Ti3NbCu2 (space group P4/mmm), on the lattice of Ti3NbPd2
functional: LDA
magnetic moment per atom: 0.1 μB/atom

BiAsO4 (space group Pbcn)
functional: r2SCAN
heat of formation: -1.4 eV atom⁻¹
experiment: BiAsO4 (phase not stated): formation enthalpy -795.21 kJ/mol (298.15 K)